Calculated properties

bare (110)-oriented molybdenum surface, surface Mo atom (bonded to 2 H and 10 Mo, and to Si of the adsorbate; 0.1 Å above the adsorbate-free surface's top heavy atom; one of 2 alike) beside reacted SiH4 (split into SiH (on Mo) and 3 × H (on Mo)), surface concentration Γ = 0.89 nm⁻²
functional: PBEsol ΔSCF on r2SCAN+rVV10 geometries
remark: its lab check passed, but had no case like this; other products may be lower
core-level Mo 3d5/2 binding energy (from the Fermi level, calibrated to one measured line): 227.81 eV
core-level Mo 3d5/2 binding-energy shift (relative to the substrate's own line): -0.08 eV